| crystal | case | functional | remark | result |
|---|---|---|---|---|
| Ga dangling bond with three N back-bonds plus an added Cl atom near the interface between SiO2 and the polar faces of GaN | 0.6 Å into the GaN from interface 1, the Ga face, (0001), of GaN against SiO2 | HISS | one site in one model; the site was built around H, so may be tight; a lower structure may be missing; the passivant also bonds to other atoms; not checked against measurements | binding energy of Cl relative to a free Cl atom (positive if bound), charge state +1 before and after binding 0.86 eV; E_b vs. free Cl atom (E_F = E_V of GaN, positive when bound) 0.98 eV |
| silicon dangling bond (three carbon neighbors) with added chlorine near the interface between Al2O3 and the (0001) face of 4H-SiC | 0.9 Å into the 4H-SiC from interface 1, the Si face, (0001), of 4H-SiC against Al2O3 | r²SCAN | one site in one model; the site was built around H, so may be tight; a lower structure may be missing; not checked against measurements | binding energy of Cl relative to a free Cl atom (positive if bound), charge state 0 before and after binding 2.77 eV; E_bind relative to an isolated Cl atom (Fermi energy at the 4H-SiC VBM, positive for exothermic binding) 1.63 eV; energy released on binding a free Cl atom with the Fermi level in the middle of the 4H-SiC band gap 2.77 eV; Cl binding energy E_b (free-atom reference, positive if bound, E_F at the 4H-SiC CBM) 2.29 eV |